[LAK on r²SCAN geometries] melt-quenched amorphous InGaZnO4 (quench rate 3 K/ps), O atom (bonded to 2 Ga and 1 Zn; to 2 Ga and 2 Zn without the defect; 2.65 Å from the defect) at an O vacancy holding one H (charge -1; as H on metal; the missing O was bonded to 2 In, 1 Ga and 1 Zn; nearest metals In at 1.3 Å, In at 2.1 Å, Ga at 2.3 Å, Zn at 2.7 Å and Ga at 3.4 Å) (remark: such values missed their lab check; a learned potential made the glass; metals trap two of the electrons, and in HSE06 such forms are almost never as stable as charge +1): ¹⁷O quadrupolar coupling constant C_Q = 4.48 MHz